Computed values

When a Si atom (bonded to 4 Si at 2.38 to 2.47 Å; 0.9 Å into the Si from the interface) in a stack of SiO2/Si(001) is calculated with HSE06 ΔSCF (remark: atoms' shifts narrowly missed their lab check; one small model of the interface; the frozen core made Si's shifts 12% too large in test molecules), the core-level shift (CLS) of Si 2p from its mean binding energy at interior sites of the silicon layer is 0.36 eV.